Computed values

ordered Pb2AlTa0.5Nb0.5O6 [I4/mmm] was studied in SevenNet-l3i5 (machine-learned potential), where its shear modulus (Hill average) equals 92.74 GPa, its Young's modulus (Hill average) equals 235.0 GPa, its highest zone-centre vibration of the computed cell equals 886.5 cm⁻¹ and its energy of mixing from Pb2AlTaO6 and Pb2AlNbO6 in the P4/mmm structure equals -0.085 meV/atom. Within PBE, a (11-20)-oriented AgAl surface [P-6m2] (film 7.3 angstroms in thickness) is found to have a density of states within about 0.2 eV of the Fermi level of 0.294 states/eV per atom. Experiment gives bulk Ga2O3 (β, C2/m) a smallest direct gap of 4.9 eV (ARPES). a (100)-oriented β-Ga2O3 surface (film 17.9 angstroms in thickness) was studied in GLLB-SC, where its theoretical smallest direct gap equals 4.598 eV. Within SevenNet-0 (machine-learned potential), the (010) surface of Pb3SSe2 [Immm] (9.1 Å film) is found to have a surface energy of 0.18 J/m². A neutral Al-on-Pt antisite in fluorite-type PtAl2 [Fm-3m] (48-atom cell, Al-rich) was studied in PBEsol, where its formation energy equals 0.12 eV. In3P2As [I-4m2] was studied in HSE06, where its theoretical band gap equals 0.83 eV. B2 CoSi was studied in PET-OMat-S (machine-learned potential), where its volume equals 10.8 Å³ per atom. The (110) surface of zinc-blende ZnS [F-43m] (15.1 Å film) was studied in Stillinger-Weber (force field), where its surface energy equals 1.19 J/m².